Task: estimate the DFT-PBE result for a neutral O self-interstitial in NiO (R-3m) (28-atom cell).
Answer: net spin magnetisation per cell 0.001 μB and maximum atom-resolved spin moment 1.316 μB

Q: What does DFT-PBEsol give for SnSi4C3Ge2(11-20) surface (R3m) (5.3 Å film)?
A: The density of states within about 0.2 eV of the Fermi energy is 0.231 states/eV per atom.